First-principles data

When atomic F on O-precovered Mo(110) (8.0 O/nm²) (1.12 nm² cell) is calculated with rev-vdW-DF2, the net QTAIM charge on the adsorbate is -0.69 e, the adsorption-induced work function change is 0.16 eV and the top harmonic vibrational frequency of the adsorbed species is 396 cm-1.

When AlF2 on Ru(0001) is calculated with rev-vdW-DF2, the net QTAIM charge on the adsorbate is 0.42 e, the Δφ on adsorption at 1.02 nm² per adsorbate is 0.62 eV and the top harmonic vibrational frequency of the adsorbed species is 822 cm-1.

When Al(Me-amd) adsorbed on Rh(111) (Me-amd: N,N'-dimethylacetamidinate) is calculated with rev-vdW-DF2, the net QTAIM charge on the adsorbate is 1.27 e, the Δφ on adsorption at 1.01 nm² per adsorbate is -1.60 eV and the top harmonic vibrational frequency of the adsorbed species is 3053 cm-1.

When fluorinated α-Al2O3(0001) (15.3 bridging F/nm²) with adsorbed AsH3 (coverage 0.73 per nm², intact) is calculated with r²SCAN+rVV10, the net atoms-in-molecules (Bader) charge on the adsorbate is 0.02 e and the ΔE_vac on adsorption is 0.00 eV.